| Crystal | Case | Method | Remark | Area-specific resistance [fΩ m²] | Mean electron reflection probability [%] | Specific Landauer conductance (per unit area) [×10¹⁵ S/m²] |
|---|---|---|---|---|---|---|
| Σ35 (513)[11-2] symmetric tilt grain boundary in CsCl-type IrAl | - | PBEsol with spin–orbit coupling + Landauer transport | the same calculation in r2SCAN missed its lab check on pure metals' clean boundaries; may not be converged | 8.08 | 71.4 | 0.08838 |
| two MnP-type NiSi(010) electrodes joined by 3.5 C atoms per nm² | bottom-up layer sequence, 0° between close-packed rows | r2SCAN + Landauer transport | this method missed its lab check on sharp joins of pure metals; an idealized interface | 1.09 | 37.7 | 0.3470 |